First-principles data

Ti3Rh2Ga3 (P-62m, #189)
functional: r²SCAN
per-atom electron population of the occupied Ti(3d) states: 2.8
centroid of the occupied Ti 3d PDOS (EF = 0): -2.26 eV
per-atom electron population of the occupied Rh(4d) states: 8.3
centroid of the occupied Rh 4d PDOS (EF = 0): -3.50 eV
per-atom electron population of the occupied Ga(4s) states: 1.1
centroid of the occupied Ga 4s PDOS (EF = 0): -6.70 eV

C10H6CuN4O4 (P21/c)
functional: r2SCAN+rVV10
per-atom electron population of the occupied Cu(3d) states: 9.2
band center ε_3d − E_VBM of occupied Cu states: -2.29 eV
per-atom electron population of the occupied C(2p) states: 2.2
band center ε_2p − E_VBM of occupied C states: -5.71 eV
per-atom electron population of the occupied O(2p) states: 4.7
band center ε_2p − E_VBM of occupied O states: -3.79 eV

Ba5Bi2 (C2/c, #15)
functional: r2SCAN+rVV10
per-atom electron population of the occupied Ba(5p) states: 6.0
band center ε_5p − E_VBM of occupied Ba states: -14.58 eV
per-atom electron population of the occupied Bi(6s) states: 1.9
band center ε_6s − E_VBM of occupied Bi states: -10.45 eV
per-atom electron population of the occupied Bi(6p) states: 4.9
band center ε_6p − E_VBM of occupied Bi states: -2.01 eV

Cs2Sr2BiP (P4mm)
functional: r2SCAN+rVV10
per-atom electron population of the occupied Cs(5p) states: 6.0
band center ε_5p − E_VBM of occupied Cs states: -9.49 eV
per-atom electron population of the occupied Bi(6s) states: 1.8
band center ε_6s − E_VBM of occupied Bi states: -9.05 eV
per-atom electron population of the occupied Bi(6p) states: 4.9
band center ε_6p − E_VBM of occupied Bi states: -0.47 eV

Pb2CdO2F2 (C2/m)
functional: r2SCAN+rVV10
per-atom electron population of the occupied Pb(6s) states: 1.7
band center ε_6s − E_VBM of occupied Pb states: -5.62 eV
per-atom electron population of the occupied Pb(6p) states: 1.1
band center ε_6p − E_VBM of occupied Pb states: -2.62 eV
per-atom electron population of the occupied Cd(4d) states: 9.9
band center ε_4d − E_VBM of occupied Cd states: -6.69 eV

Ti3Rh2Sn3 (P-62m, #189)
functional: r²SCAN
per-atom electron population of the occupied Sn(5p) states: 2.9
centroid of the occupied Sn 5p PDOS (EF = 0): -3.56 eV

C16H14F3NO3 (P-1, #2)
functional: r2SCAN+rVV10
per-atom electron population of the occupied C(2p) states: 2.7
band center ε_2p − E_VBM of occupied C states: -5.11 eV
per-atom electron population of the occupied H(1s) states: 0.7
band center ε_1s − E_VBM of occupied H states: -5.65 eV
per-atom electron population of the occupied O(2p) states: 4.2
band center ε_2p − E_VBM of occupied O states: -5.04 eV

SrCuTiSe3 (Cmcm)
functional: r²SCAN
per-atom electron population of the occupied Cu(3d) states: 9.7
band center ε_3d − E_VBM of occupied Cu states: -2.69 eV
per-atom electron population of the occupied Ti(3d) states: 2.7
band center ε_3d − E_VBM of occupied Ti states: -2.13 eV
per-atom electron population of the occupied Se(4p) states: 5.0
band center ε_4p − E_VBM of occupied Se states: -3.46 eV

BeBr2 (Ibam, #72)
functional: r2SCAN+rVV10
per-atom electron population of the occupied Br(4p) states: 5.2
band center ε_4p − E_VBM of occupied Br states: -1.72 eV

Ca5In2Ga2 (Cmce, #64)
functional: r²SCAN
per-atom electron population of the occupied In(5s) states: 1.6
centroid of the occupied In 5s PDOS (EF = 0): -5.20 eV
per-atom electron population of the occupied In(5p) states: 2.9
centroid of the occupied In 5p PDOS (EF = 0): -1.16 eV
per-atom electron population of the occupied Ga(4s) states: 1.5
centroid of the occupied Ga 4s PDOS (EF = 0): -5.94 eV

C13H9Cl2N5 (P-1, #2)
functional: r2SCAN+rVV10
per-atom electron population of the occupied Cl(3p) states: 5.0
band center ε_3p − E_VBM of occupied Cl states: -3.54 eV

La2U2S9 (Pmma, #51)
functional: r²SCAN
per-atom electron population of the occupied La(5d) states: 1.7
per-atom electron population of the occupied La(4f) states: 0.2
centroid of the occupied La 4f PDOS (EF = 0): -2.17 eV
per-atom electron population of the occupied U(6d) states: 2.5
per-atom electron population of the occupied U(5f) states: 2.8
centroid of the occupied U 5f PDOS (EF = 0): -1.06 eV

Y2Ni4Ga3Ge (P-4m2, #115)
functional: r²SCAN
per-atom electron population of the occupied Ga(4p) states: 2.5
centroid of the occupied Ga 4p PDOS (EF = 0): -2.91 eV
per-atom electron population of the occupied Ge(4s) states: 1.3
centroid of the occupied Ge 4s PDOS (EF = 0): -9.13 eV
per-atom electron population of the occupied Ge(4p) states: 3.0
centroid of the occupied Ge 4p PDOS (EF = 0): -3.62 eV

TiCo4Ga5 (P4/mmm)
functional: r²SCAN
per-atom electron population of the occupied Ga(4p) states: 2.4
centroid of the occupied Ga 4p PDOS (EF = 0): -4.33 eV

La2ZrRh4Sb3 (P-4m2, #115)
functional: r²SCAN
per-atom electron population of the occupied Rh(4d) states: 8.4
centroid of the occupied Rh 4d PDOS (EF = 0): -2.70 eV
per-atom electron population of the occupied Sb(5s) states: 1.5
centroid of the occupied Sb 5s PDOS (EF = 0): -10.29 eV
per-atom electron population of the occupied Sb(5p) states: 3.4
centroid of the occupied Sb 5p PDOS (EF = 0): -3.78 eV

B3N3H6Cl6 (Pnma, #62)
functional: r2SCAN+rVV10
per-atom electron population of the occupied Cl(3p) states: 5.3
band center ε_3p − E_VBM of occupied Cl states: -1.51 eV

Cs6Au3H2Cl (C2/m, #12)
functional: r2SCAN+rVV10
per-atom electron population of the occupied Cl(3p) states: 5.8
band center ε_3p − E_VBM of occupied Cl states: -2.64 eV

Sr2GdCu2NbO8 (I4/mcm)
functional: r2SCAN+U
per-atom electron population of the occupied Gd(5d) states: 1.2
band center ε_5d − E_VBM of occupied Gd states: -3.25 eV
per-atom electron population of the occupied Gd(4f) states: 7.1
band center ε_4f − E_VBM of occupied Gd states: -2.92 eV
per-atom electron population of the occupied Cu(3d) states: 9.2
band center ε_3d − E_VBM of occupied Cu states: -3.63 eV

AgCuS (Cmcm)
functional: r²SCAN
per-atom electron population of the occupied Ag(4d) states: 9.8
band center ε_4d − E_VBM of occupied Ag states: -4.85 eV
per-atom electron population of the occupied Cu(3d) states: 9.7
band center ε_3d − E_VBM of occupied Cu states: -2.84 eV
per-atom electron population of the occupied S(3p) states: 4.9
band center ε_3p − E_VBM of occupied S states: -4.89 eV

LaPtZn4 (Pmma)
functional: r²SCAN
per-atom electron population of the occupied Zn(3d) states: 10
centroid of the occupied Zn 3d PDOS (EF = 0): -7.28 eV

Rb2Hg2Te2S (C2/m, #12)
functional: r2SCAN+rVV10
per-atom electron population of the occupied Rb(4p) states: 6.0
band center ε_4p − E_VBM of occupied Rb states: -10.77 eV
per-atom electron population of the occupied Hg(5d) states: 10
band center ε_5d − E_VBM of occupied Hg states: -6.66 eV
per-atom electron population of the occupied Te(5s) states: 1.9
band center ε_5s − E_VBM of occupied Te states: -10.64 eV

TaVGaC (P-3m1, #164)
functional: r²SCAN
per-atom electron population of the occupied Ta(5d) states: 3.9
centroid of the occupied Ta 5d PDOS (EF = 0): -3.79 eV
per-atom electron population of the occupied V(3d) states: 3.9
centroid of the occupied V 3d PDOS (EF = 0): -2.53 eV
per-atom electron population of the occupied Ga(4s) states: 1.1
centroid of the occupied Ga 4s PDOS (EF = 0): -6.67 eV

KCuHfTe2S (Cmcm, #63)
functional: r2SCAN+rVV10
per-atom electron population of the occupied K(3p) states: 6.0
band center ε_3p − E_VBM of occupied K states: -14.65 eV
per-atom electron population of the occupied Cu(3d) states: 9.7
band center ε_3d − E_VBM of occupied Cu states: -2.77 eV
per-atom electron population of the occupied Hf(5d) states: 2.8
per-atom electron population of the occupied Te(5s) states: 1.8

CaAgBiF6 (P42nm, #102)
functional: r²SCAN
per-atom electron population of the occupied Ag(4d) states: 10
band center ε_4d − E_VBM of occupied Ag states: -0.79 eV
per-atom electron population of the occupied Bi(6s) states: 1.9
band center ε_6s − E_VBM of occupied Bi states: -8.31 eV
per-atom electron population of the occupied Bi(6p) states: 0.9
band center ε_6p − E_VBM of occupied Bi states: -5.24 eV

SrIn2SnBr6 (R3, #146)
functional: r2SCAN+rVV10
per-atom electron population of the occupied Br(4p) states: 5.5
band center ε_4p − E_VBM of occupied Br states: -2.30 eV

Ca2MgNi3Ge4 (P-4m2)
functional: r²SCAN
per-atom electron population of the occupied Ni(3d) states: 8.9
centroid of the occupied Ni 3d PDOS (EF = 0): -1.95 eV
per-atom electron population of the occupied Ge(4s) states: 1.6
centroid of the occupied Ge 4s PDOS (EF = 0): -8.72 eV
per-atom electron population of the occupied Ge(4p) states: 3.4
centroid of the occupied Ge 4p PDOS (EF = 0): -2.88 eV

C12H10Cl2N2O4Pd (P-1, #2)
functional: r2SCAN+rVV10
per-atom electron population of the occupied C(2p) states: 2.4
band center ε_2p − E_VBM of occupied C states: -5.85 eV
per-atom electron population of the occupied O(2p) states: 4.5
band center ε_2p − E_VBM of occupied O states: -5.40 eV
per-atom electron population of the occupied Cl(3p) states: 5.5
band center ε_3p − E_VBM of occupied Cl states: -2.17 eV

K2SrCu2Cl6 (C2/m, #12)
functional: r2SCAN+rVV10
per-atom electron population of the occupied K(3p) states: 6.0
band center ε_3p − E_VBM of occupied K states: -13.62 eV
per-atom electron population of the occupied Cu(3d) states: 9.8
band center ε_3d − E_VBM of occupied Cu states: -0.81 eV
per-atom electron population of the occupied Cl(3p) states: 5.7
band center ε_3p − E_VBM of occupied Cl states: -3.71 eV

Ca3Y5S8 (R-3m)
functional: r²SCAN
per-atom electron population of the occupied Y(4d) states: 2.2
per-atom electron population of the occupied S(3p) states: 4.9
centroid of the occupied S 3p PDOS (EF = 0): -5.23 eV

Sr3InO (C2/m, #12)
functional: r2SCAN+rVV10
per-atom electron population of the occupied In(5s) states: 1.6
centroid of the occupied In 5s PDOS (EF = 0): -5.16 eV
per-atom electron population of the occupied In(5p) states: 3.2
centroid of the occupied In 5p PDOS (EF = 0): -1.07 eV
per-atom electron population of the occupied O(2p) states: 5.4
centroid of the occupied O 2p PDOS (EF = 0): -4.07 eV

Sc4GaTe2Se (P2/m, #10)
functional: r²SCAN
per-atom electron population of the occupied Te(5s) states: 1.7
centroid of the occupied Te 5s PDOS (EF = 0): -12.39 eV
per-atom electron population of the occupied Te(5p) states: 4.7
centroid of the occupied Te 5p PDOS (EF = 0): -3.99 eV
per-atom electron population of the occupied Se(4p) states: 4.8
centroid of the occupied Se 4p PDOS (EF = 0): -4.90 eV

Rb6InBi3 (P21/m)
functional: r2SCAN+rVV10
per-atom electron population of the occupied Rb(4p) states: 6.0
band center ε_4p − E_VBM of occupied Rb states: -12.43 eV
per-atom electron population of the occupied In(5s) states: 1.2
band center ε_5s − E_VBM of occupied In states: -5.19 eV
per-atom electron population of the occupied In(5p) states: 2.0
per-atom electron population of the occupied Bi(6s) states: 1.8